Simulation summary

formula; space group; case; functional; remark; electron band mass [m₀]; measured
monoclinic HfO2; P21/c; -1% biaxial strain in the (010) plane; GGA-PBE; -; 1.19; -
SiO2; P6222; -; mBJ; -; 0.57; SiO2 (amorphous): electron mass = 0.5 m_e (film, tunnelling effective mass, thermally grown thin oxide, Fowler-Nordheim tunnelling)
rock-salt CsF; -; -; WC; -; 0.41; -
LiMnAsO4; I-4; -0.8% uniaxial strain along [001]; GGA-PBE; -; 0.46; -
Hf2S6Zr; -; free-standing 2D crystal, in-plane εxx = εyy = -1%; rev-vdW-DF2; doubtful; 0.42; -
Cs2I6LiSb; Fm-3m; biaxial ε∥ = -0.75%, (001) plane; r2SCAN meta-GGA; -; 0.36; -
Br3CsMg; P6_3/mmc; at the lattice parameters of CsCdBr3; GGA-PBEsol; -; 0.31; -
Ge2SSe; -; sheet, -2.4% biaxial strain in its plane; DFT-LDA; doubtful; 0.21; -
Cs2Tl2I3Cl3; R3m; +1% biaxial strain in the (0001) plane; DFT-LDA; doubtful; 0.25; -
Ca3ZrSn2O9; Cmmm; on the lattice of Pb3ZrSn2O9; r2SCAN+rVV10; -; 0.31; -
O8ScTa2Y; P2; biaxial ε∥ = +0.8%, (001) plane; GGA-PBE; doubtful; 1.95; -
Cd2MgO6Zn3; Cm; biaxial ε∥ = +1%, (100) plane; PW91; -; 0.14; -
Cd2GaInO8Sc2; C2/m; biaxial ε∥ = -1%, (010) plane; SCAN; -; 0.27; -
InN4Sc2Y; Pmm2; -; GGA-PBE; -; 0.35; -
AlInO3; Cm; [001] axis strained uniaxially by -0.75%; r2SCAN meta-GGA; -; 0.29; -
BiO7TaY2; Imma; -; GGA-PBE; -; 0.77; -